Simulation summary

Task: estimate the DD-PBE0 on HSE06 geometries result for a substitutional F impurity at the C site (F_C) in 3C-silicon carbide (3C polytype, charge +2, spin 1/2, about C3v symmetry, nucleus: Si with 1 F at 1.82 Å and 3 C at 1.83 Å, 3.54 Å from the atom with the most spin) (remark: probably depends on the cell's size).
Answer: Voronoi atomic spin population ρ 0.035 electrons

Task: estimate the r2SCAN on HSE06 geometries result for a gallium–phosphorus divacancy (V_Ga–V_P) in zincblende gallium phosphide (F4̄3m) (charge -1, spin 1/2, about Cs symmetry, nucleus: Ga with 4 P at 2.36 to 2.38 Å, 3.71 Å from the atom with the most spin, mean of 2 alike) (remark: this charge is never the stable one).
Answer: Voronoi atomic spin population ρ 0.008 electrons

Task: estimate the r2SCAN on HSE06 geometries result for an Au–N defect pair (Au_Si–N_Si) in c-silicon (charge -1, spin 1/2, about Cs symmetry, nucleus: Si with 4 Si at 2.35 to 2.37 Å, 3.78 Å from the atom with the most spin, mean of 2 alike).
Answer: Voronoi atomic spin population ρ 0.042 electrons

Task: estimate the PBEsol on HSE06 geometries result for Cu on Zr's site in monoclinic ZrO2 (P21/c) (charge -2, spin 1/2, about C1 symmetry, nucleus: Zr with 7 O at 2.01 to 2.31 Å, 3.6 Å from the atom with the most spin).
Answer: Voronoi atomic spin population ρ 0.005 electrons